crystal & symmetry & theory & mean distance from Bi to its 4 nearest neighbours [Å] \\
\hline
GaAl3As2Bi2 & Cm, #8 & r²SCAN & 2.685 \\